When CHA zeolite SiO2 containing 5 –CF2– linkages is calculated with PBE-D3, the bulk modulus B is 31.3 GPa, the static permittivity is 3.25 and the mass density is 1.82 g/cm3.

When Be-ZIF (2-Cl, 4-H, 5-H) is calculated with the DFT code (rVV10), the bulk modulus B is 14.6 GPa, the index of refraction is 1.423 and the static permittivity is 2.22.

When Mg ZIF with CH3 at position 2 and F at 4 and 5 is calculated with r²SCAN-D4, the bulk modulus B is 6.01 GPa and the mass density is 1.01 g/cm3.

We ran the DFT code (rVV10) on Be-ZIF (2-F, 4-N, 5-N) and found that its bulk modulus B is 14.7 GPa, its static permittivity is 1.92 and its mass density is 0.953 g/cm3.